Calculations on a Zn-for-In substitution (site 5 of 5) in ordered In<sub>0.625</sub>Ga<sub>0.375</sub>Se (No. 156) (substituted fraction x = 1/15) with SOGGA11 (remark: doubtful: it includes the strain energy of another functional's geometry) yield a substitution energy of 1.54 eV.
With r2SCAN, we obtain for an Ir-for-Co substitution in Co<sub>2</sub>NiGa<sub>3</sub> (No. 123) (substituted fraction x = 1/8) a substitution energy of -0.39 eV.
Calculations on a S-for-O substitution (site 2 of 3) in ordered Hf<sub>0.25</sub>Ti<sub>0.75</sub>O<sub>2</sub> (No. 71) (substituted fraction x = 1/32) with r2SCAN (remark: doubtful) yield a substitution energy of 4.57 eV.
With r2SCAN+rVV10, we obtain for a Pb-for-Al substitution in cubic AlAs (substituted fraction x = 1/27) (remark: doubtful) a substitution energy of 2.34 eV.
Calculations on an Ag-for-Nb substitution in Nb<sub>2</sub>C (No. 164) (substituted fraction x = 1/18) with PBEsol yield a substitution energy of 2.89 eV.
With PBEsol, we obtain for a Si-for-P substitution in H<sub>2</sub>MnPCO<sub>6</sub> (No. 12) (substituted fraction x = 1/4) a substitution energy of -0.65 eV.
Calculations on an Ag-for-Pd substitution in TiPt<sub>9</sub>Pd<sub>2</sub> (No. 123) (substituted fraction x = 1/4) with r2SCAN+rVV10 yield a substitution energy of 0.16 eV.
Calculations on Pb substituting for Sb in SnSbAs2 (R3m) (1 in 7) with LDA (remark: doubtful: it includes the strain energy of another functional's geometry) yield a substitution energy of -0.08 eV.
Calculations on an Ag-for-Ni substitution (9-fold site) in Mg<sub>3</sub>TiNi<sub>4</sub> (No. 123) (substituted fraction x = 1/16) with HSE06 (remark: doubtful: it includes the strain energy of another functional's geometry) yield a substitution energy of 1.04 eV.
With SG4, we obtain for Pb substituting for Sb in SbTeSe (C2/m) (1 in 12) (remark: doubtful: it includes the strain energy of another functional's geometry) a substitution energy of 0.11 eV.
Calculations on an As-for-Te substitution (next to 2 Bi, 3 K and 1 Sc) in K<sub>2</sub>ScBiTe<sub>4</sub> (No. 10) (substituted fraction x = 1/16) with PBEsol yield a substitution energy of 1.55 eV.
Calculations on C substituting for O in alpha-SnO (P4/nmm) (1 in 16) with OFR2 (remark: doubtful: it includes the strain energy of another functional's geometry) yield a substitution energy of 5.81 eV.
Calculations on a Se-for-N substitution (next to 1 Al and 3 Ga) in ordered Ga<sub>1.5</sub>Al<sub>0.5</sub>NP (No. 156) (substituted fraction x = 1/8) with PBEsol yield a substitution energy of 0.49 eV.
Calculations on a Ti-for-Zr substitution (site 1 of 2) in HfZrMoN<sub>3</sub> (No. 187) (substituted fraction x = 1/8) with BEEF-vdW (remark: doubtful: it includes the strain energy of another functional's geometry) yield a substitution energy of 0.12 eV.
With r2SCAN, we obtain for a P-for-Te substitution (5-fold site) in Sc<sub>4</sub>Te<sub>4</sub>Se (No. 12) (substituted fraction x = 1/12) a substitution energy of -0.29 eV.
With HSE06, we obtain for Hf substituting for U in UAgCu4 (F-43m) (1 in 4) (remark: not the ground state; doubtful: it includes the strain energy of another functional's geometry) a substitution energy of -2.73 eV.